* BiInNi2O6 [R3], neutral In vacancy, 40-atom cell: v2-sregTM DOS within ~0.4 eV of E_F 0.307 states/eV per atom, spin polarization P close to the Fermi level 16.89 %, M_tot per cell 5.551 μB, maximum spin magnetic moment on a single atom 1.210 μB
* L12 PdCu3 [Pm-3m, cubic]: AM05 DOS within ~0.4 eV of E_F 0.393 states/eV per atom
* AgCuZnGeTe4 [I-4, tetragonal], cadmium at the silver position (Cd_Ag), dopant: Cd, 20%: HSE06 DOS within ~0.4 eV of E_F 0.148 states/eV per atom
* Sc4Ga3Si [Pmm2]: r2SCAN+SOC DOS within ~0.4 eV of E_F 0.667 states/eV per atom
* TaNbW2 [F-43m], Zr substituting for Nb, 1 in 8: BLYP DOS within ~0.4 eV of E_F 0.728 states/eV per atom
* Co2Ga2Sn [P-3m1], Si substituting for Ga, 8.33% Si: HSE06 DOS within ~0.4 eV of E_F 0.422 states/eV per atom
* Ta3Nb5N8 [P-6m2, hexagonal], carbon at the nitrogen position (C_N) (site 1 of 4), dopant: C, 4.17%: HSE06 DOS within ~0.4 eV of E_F 0.170 states/eV per atom
* TiNi2Ga [P4/mmm, tetragonal], neutral antisite gallium on the nickel sublattice (Ga_Ni), 32-atom simulation cell: PBEsol DOS within ~0.4 eV of E_F 0.722 states/eV per atom
* YRhBi2 [C2/m, monoclinic], silver at the rhodium position (Ag_Rh), on 1 of 8 sublattice sites: r2SCAN (remark: doubtful: the cells may differ in a second way, such as a distortion that only some of them made, so their differences needn't come from the stated change) DOS within ~0.4 eV of E_F 0.503 states/eV per atom
* WTa2Nb4 [C2/m]: PBEsol DOS within ~0.4 eV of E_F 1.192 states/eV per atom, E_mix (ref. WNb6 and WTa6, both C2/m) -1.469 meV per atom
* Ca2LaCu4Si4 [Immm], neutral Cu-on-Si antisite (3-fold site), 33-atom cell: PBEsol DOS within ~0.4 eV of E_F 0.459 states/eV per atom
* Cr3W4CN6 [P3m1, trigonal], vanadium at the tungsten position (site 3 of 4), dopant: V, 8.33%: SOGGA DOS within ~0.4 eV of E_F 0.609 states/eV per atom, spin polarization P close to the Fermi level 2.06 %, maximum spin magnetic moment on a single atom 0.122 μB